Computed values

formula  space group  system  theory  remark  result
a-Sc0.7Er0.3O1.5/GaN  -  -  DFT-r2SCAN  a learned potential made the glass  insulator density 5.407 g/cm³; insulator's optical permittivity 4.050
2H-MoS2  P63/mmc  Ge on Mo's site  DD-RSH-CAM  further charges may be stable  transition level above valence band (0/-1) 0.28 eV; transition level below conduction band (0/-1) 1.07 eV; transition level above valence band (-1/-2) 0.87 eV; transition level below conduction band (-1/-2) 0.48 eV
Ca3Al  No. 62  -  DFT-r2SCAN  -  plasma frequency 1.07 eV; rms Fermi velocity 2.30 ×10⁵ m/s; resistivity times mean free path 106 ×10⁻¹⁶ Ω m²; lowest plasma frequency 0.68 eV; highest plasma frequency 1.44 eV; resistivity times mean free path along best axis 67.4 ×10⁻¹⁶ Ω m²
Ba4TiN4  No. 2  substitutional silicon impurity at the nitrogen site, Wyckoff position 2i (0.08, 0.64, 0.14)  r2SCAN with HSE06 band edges  -  unpaired electrons (charge 0) 1
BaPt(PO4)2  No. 12  for T = 300 K  DFT-r2SCAN  -  lattice thermal conductivity 3.0 W/(m K); isotopically pure lattice thermal conductivity 3.0 W/(m K); lattice thermal conductivity in 100 nm grains 2.4 W/(m K); lattice thermal diffusivity 1.5 mm²/s; heat capacity weighted anharmonic linewidth percent of frequency 2.5
LaIrGe  No. 62  193Ir Mössbauer spectroscopy  DFT-r2SCAN  -  quadrupole splitting (Ir) 4.08 mm/s; field gradient Vzz (Ir) 26.4 ×10²¹ V/m²; field gradient's asymmetry (Ir) 0.08
SrIr  No. 194  193Ir Mössbauer spectroscopy  DFT-r2SCAN  -  quadrupole splitting (Ir) 3.33 mm/s; field gradient Vzz (Ir) 21.6 ×10²¹ V/m²; field gradient's asymmetry (Ir) 0.00
NiRh2Ir  I4/mmm  -  DFT-r2SCAN  With all its spins parallel, the crystal lies 6.2 meV per spin above this order in r2SCAN, which is far less than in the model. So its spins don't follow the model, and none of these values can be relied on  Neel temperature 91 K; mean field temperature 144 K; Curie Weiss temperature 14 K; magnon bandwidth 90 meV; fastest magnon speed 31 km/s
NiRu2Pt2  No. 139  -  r2SCAN + SOC  -  magnetic anisotropy constant -1.22 MJ/m³; magnetic anisotropy energy -0.52 meV per magnetic atom
Ca2AuAs2  C2/m  197Au Mössbauer spectrum  DFT-r2SCAN  -  quadrupole splitting (Au) 4.80 mm/s; field gradient Vzz (Au) 45.1 ×10²¹ V/m²; field gradient's asymmetry (Au) 0.16
SrIr2In5  No. 71  -  DFT-r2SCAN  -  quadrupole coupling size (Ir) 191 MHz; highest NQR line (Ir) 107 MHz
orthorhombic praseodymium borate  -  substitutional thulium impurity at the praseodymium site, at the defect's most favorable μ limit  r2SCAN with HSE06 band edges  -  formation energy with Fermi level at valence band top (charge +1) -0.13 eV; formation energy with Fermi level at valence band top (charge 0) 0.70 eV
SrLaPt2Zn2  No. 164  -  DFT-r2SCAN  -  field gradient Vzz (Pt) 22.6 ×10²¹ V/m²; field gradient's asymmetry (Pt) 0.00
Y2BiFeO7  No. 74  -  r2SCAN + SOC  -  orbital moments (spins along b, Fe) 0.017 μB; orbital moments (spins along c, Fe) 0.015 μB
VAuZn  Cmcm  -  DFT-r2SCAN  -  quadrupole coupling size (Au) 212 MHz; highest NQR line (Au) 112 MHz
Mg4AuBi  P4/mmm  197Au Mössbauer spectrum  DFT-r2SCAN  -  quadrupole splitting (Au) -1.64 mm/s; field gradient Vzz (Au) -15.5 ×10²¹ V/m²; field gradient's asymmetry (Au) 0.00